r2SCAN-D4/SMD//B3LYP-D4 predicts that the aqueous cleavage of the Si-C bond of Si(OH)2-CH2 in the ring Si(OH)2CH2(SiH2CH2) (a cluster model of SiC or SiCO) by acid hydrolysis with H3O⁺ (3 additional explicit waters, 1 M etchant, alternative (not the lowest) path, dissociative mechanism) (remark: this method missed its lab check; rough, as a constrained structure stands in for a saddle; probably too high, as the hydronium must stay beside the bond) has an effective activation Gibbs energy at 25 °C (maximum rise above the lowest preceding minimum, reactants included) of 98.0 kJ mol⁻¹.
HSE06 hybrid DFT gives an O₂Si≡Si• centre near the SiO2/Si(111) interface (1.4 Å into the amorphous SiO2 from interface 1, total charge 0, reaction: Si• + HCl → Si-Cl + H) (remark: one path at one site in one model; the released atom ends up bonded, not free; an end point may not be fully relaxed; more than one step, with one saddle converged; not checked against measurements) a ΔE_TS vs. DB⁰ + HCl(g) of 0.81 eV.
r2SCAN molecular dynamics predicts that one impact of a neutral 5 eV H atom on bare Si0.5Ge0.5(100), with buckled dimers (p(2×2)) (incident along the normal, on a line that passes 0.80 Å from Ge at the top and 1.81 Å from Ge 1.5 Å below the top, slab at 0 K, depths below the host's highest atom, negative above it) (remark: one trajectory, not a mean) has an E_kin of the slab at 10.4 fs of 0.23 eV, an E_kin of the slab at 12.3 fs of 0.22 eV, an E_kin of the slab at 18.4 fs of 0.20 eV, an E_kin of the slab at 23.8 fs of 0.20 eV, an E_kin of the slab at 31.4 fs of 0.20 eV and an E_kin of the slab at 37.5 fs of 0.17 eV.
rev-vdW-DF2 predicts that CH3* → CH2* + H* on CH3-precovered Ru(10-15) (7.4 CH3/nm²) (in-plane cell area 1.35 nm²) (remark: not checked against measurements) has a ΔE_rxn (species adsorbed separately) of -0.23 eV.
HSE06 hybrid DFT predicts that Al on Ge's site next to F on O's site in α-quartz GeO2 (P3121) (charge +1, spin 1/2, about C1 symmetry, nucleus: Ge with 4 O at 1.73 to 1.74 Å, 3.54 Å from the atom with the most spin) (remark: HSE06, which gave the structure, may spread the hole too far; the isotropic part lacks core polarization) has a ⁷³Ge hyperfine principal value A_1 (ordered by increasing magnitude) of 1.22 MHz, a ⁷³Ge hyperfine principal value A_2 (ordered by magnitude) of 1.37 MHz and a ⁷³Ge principal hyperfine coupling constant (largest in magnitude) of 1.42 MHz.
HSE06 hybrid DFT predicts that the point defect Zr_Ga in zinc-blende GaP (M_tot = 0 μ_B at q = +1, M_tot = 1 μ_B at q = 0) has a trap level E_t − E_v (+/0) of 1.30 eV and a trap depth E_c − E_t (+/0) of 0.96 eV.
binary-encounter-Bethe (BEB) theory on G0W0 levels//ωB97X-D3(BJ) gives gaseous TeF3 (name: tellurium trifluoride) (remark: not checked against measurements) a total EI cross section (12 eV) of 0.0726 Å², a total EI cross section (15 eV) of 0.362 Å², a total EI cross section (20 eV) of 1.67 Å², a total EI cross section (30 eV) of 4.02 Å², a total EI cross section (50 eV) of 6.40 Å² and a total EI cross section (70 eV) of 7.30 Å².
binary-encounter-Bethe (BEB) theory on G0W0 levels//ωB97X-D3(BJ) predicts that gaseous SnMe3(vinyl) (name: trimethyl(vinyl)tin) (remark: this method missed its lab check) has a peak total electron-impact ionisation cross-section of 19.5 Å².
r2SCAN ΔSCF predicts that the Ge_Al–Ga_Al complex in wurtzite AlN (No. 186) (charge -1, atom: Ge with 3 N at 2.01 to 2.02 Å, part of the defect) (remark: such values missed their lab check) has a Ge 2p core-level shift with respect to Ge_Al in the +1 charge state of -2.63 eV, a Ge 2p BE shift due to initial-state effects, relative to the Ge-on-Al defect at q = +1 of -2.42 eV and a final-state component of the Ge 2p CLS (vs. Ge_Al with q = +1) of -0.21 eV.
r2SCAN meta-GGA gives an O atom (bonded to 4 In; 3.16 Å from the defect) at an O vacancy holding one H (charge +1; as H on metal; the missing O was bonded to 4 In; nearest metals In at 1.9 Å, In at 2.4 Å, In at 2.4 Å, In at 2.8 Å and Zn at 3.5 Å) in a-In-Zn-O (cation ratio In:Zn = 2:1) (remark: such values missed their lab check; a learned potential made the glass) a ¹⁷O QCC (C_Q) of -2.46 MHz and an asymmetry parameter of the nuclear quadrupole interaction of 0.86.
r2SCAN molecular dynamics predicts that the recoil ejection of TiF2 from the surface of initially bare TiN(100) surface with N replaced by 3 F (1.4 per nm²) (one trajectory at a recoil energy of 9.158 eV, collective outward-normal kick to TiF2 including bridging ligands, 4 Ti-N and 4 F-Ti surface bonds, Ti 1.79 Å below the highest atom, 0.71 nm² cell, 0 K) has an outward z-displacement of TiF2 at time 13.09 fs of 0.580 angstrom, an outward z-displacement of TiF2 at time 23.87 fs of 1.01 angstrom, an outward z-displacement of TiF2 at time 40.28 fs of 1.56 angstrom, an outward z-displacement of TiF2 at time 59.06 fs of 2.06 angstrom, an outward z-displacement of TiF2 at time 81.52 fs of 2.55 angstrom and an outward z-displacement of TiF2 at time 106.78 fs of 3.01 angstrom.
TASK on r2SCAN geometries gives cubic SrTiO3 (Pm-3m) with a 12.5% Nb fraction on the Ti sublattice (2.1×10²¹ cm⁻³) (periodic neutral impurities, r2SCAN lattice of the undoped host, spin-orbit coupling neglected) (remark: not checked against measurements; forms that distort the whole host were lower) a Fermi level position above the CBM of 0.251 eV.